{"compound": "Pb2ZnSSe2", "space_group": "Imm2, #44", "method": "TM", "formation energy per atom [eV/atom]": -0.47}
{"compound": "chalcopyrite CdGeAs2", "space_group": "I-42d, #122", "method": "HSE06", "formation energy per atom [eV/atom]": -0.16, "measured": "formation enthalpy -64.8 kJ/mol, or -0.168 eV/atom"}
{"compound": "ZrNb4VN6", "space_group": "R3", "method": "vdW-DF2", "formation energy per atom [eV/atom]": -1.14}
{"compound": "Na2MnSnBr6", "space_group": "R3, #146", "method": "PBEsol", "formation energy per atom [eV/atom]": -1.17}
{"compound": "AgTaF6", "space_group": "P42/mcm, #132", "method": "SevenNet-0 (machine-learned potential)", "formation energy per atom [eV/atom]": -2.70}
{"compound": "scheelite-type YVO4", "method": "PBEsol", "formation energy per atom [eV/atom]": -3.09}
{"compound": "InGa3AlP5", "space_group": "R3m, #160", "method": "PBEsol", "formation energy per atom [eV/atom]": -0.38}
{"compound": "Zn5S3Te2", "space_group": "R3m", "method": "GAM", "formation energy per atom [eV/atom]": -0.45}